InAsS4 (#82) | r2SCAN+rVV10 | heat of formation: -0.3 eV atom⁻¹
lanthanum cerium aluminum oxide (LaCeAl2O6) (#155) | r²SCAN | heat of formation: -3.6 eV atom⁻¹
copper mercury tin telluride (Cu2HgSnTe4) (#121) | r²SCAN | heat of formation: -0.2 eV atom⁻¹
TlAlGeO4 (#33) | HSE | heat of formation: -2.0 eV atom⁻¹